Zn diffusion along the coincidence interface of Cu(111) with β-Si3N4(0001), matched at 9:1 surface cells, rotated by 0°, Si3N4 strained by -0.3% and -0.3%; GGA-PBEsol (remark: the same calculation in r2SCAN missed its lab check; an idealized interface; may depend on the cell's width); activation energy for migration of the Zn interstitial or interstitialcy along [-101]: 2.06 eV; activation energy for migration of the Zn interstitial or interstitialcy along [1-21]: 2.06 eV
Zn diffusion along the (10-12)[1-210] symmetric tilt grain boundary in hcp Ru; RPBE (remark: the same calculation in r2SCAN missed its lab check; may depend on the cell's width); activation energy for migration of the Zn interstitial or interstitialcy along [1-210]: 0.65 eV; activation energy for migration of the Zn interstitial or interstitialcy along [10-1-1]: 1.30 eV